DFT results

- hydroxylated (-111) surface of monoclinic HfO2 with 2.3 terminal and 2.3 bridging OH groups per nm², C atom (in C10H24N3W; bonded to 3 H and C; 2.3 Å above the adsorbate-free surface's top heavy atom; one of 3 alike) of the adsorbed product of the step O-H* + W(NtBu)2(NMe2)2 → O-W(NtBu)2(NMe2)* + HNMe2, θ = 0.76 nm⁻²: r2SCAN ΔSCF on r2SCAN+rVV10 geometries (remark: its lab check passed, but had no case like this; the product may have lower forms) E_B(C 1s) (adsorbate-free surface E_vac = 0, calibrated to one experimental line) 289.31 eV